First-principles data

TiNbCl6 [Fdd2] by PBE → calculated minimum vertical gap between the valence and conduction bands 0.19 eV